Computed values

According to r2SCAN, the Ca(Pd) defect in PdTe2 (P-3m1) (sublattice concentration 1/9) has a length of lattice vector a of 4.157 Å, a unit-cell parameter c of 5.371 Å, a doped-site bond distance d_avg, averaged over the 6 nearest neighbours of 3.104 Å and a relative change in mean atomic volume of 7.353 %.
According to PBEsol, a Sc4SnBiN2(11-20) slab (P-6m2) (film thickness 6.6 Å) has an electron work function of 3.32 eV.
According to r2SCAN, the Br(O) defect in corundum-type V2O3 (R-3c) (sublattice concentration 1/24) has a N(E) within ~0.4 eV of E_F of 0.441 states/eV per atom, a DOS spin polarization near E_F of 99.01 %, a net spin magnetization integrated over the cell of 33 μB and a max. atomic spin moment m_s of 1.756 μB.
At the r²SCAN+SOC level, a neutral Ag-on-Te antisite (next to 5 Ag and 1 Bi) in Ag3BiTe4 (C2/m) (24-atom cell) shows a N(E) within ~0.4 eV of E_F of 0.415 states/eV per atom.
According to r²SCAN+D3(BJ), the Sc(Zr) defect (site 1 of 3) in Zr5P2Se4 (C2/m) (sublattice concentration 1/15) has a N(E) within ~0.4 eV of E_F of 0.384 states/eV per atom.
At the PBEsol level, CsKZnSn (P21/m) shows a calculated HOMO-LUMO energy gap ΔE_HL of 0.176 eV.
At the HSE12 level, the Va(Ga)^{0} defect (site 4 of 5) in Ga5Al2Sb7 (R3m) (42 atoms/cell) (remark: doubtful: a hybrid seldom loses a moment, so this one has probably kept a false state from its start) shows a calculated largest gap near E_F of 0.261 eV, a calculated HOMO-LUMO energy gap ΔE_HL of 0.000 eV, a net spin magnetization integrated over the cell of 0.000 μB and a max. atomic spin moment m_s of 0.000 μB.
At the PBEsol level, the (10-11) surface of CoPt2Cu2 (R-3m) (6.9 Å film) shows a calculated electronic band gap of 0.00 eV.